Simulation summary

With DFT (PBE), we obtain for Al3Cu3MoW (Pmm2) (+0.8% axial strain in the [100] direction) a DOS within ~0.2 eV of EF of 0.515 states/eV per atom, an energy difference ΔE with respect to the unstrained lattice of 0.235 meV per atom and a tension-positive uniaxial stress of 0.714 GPa.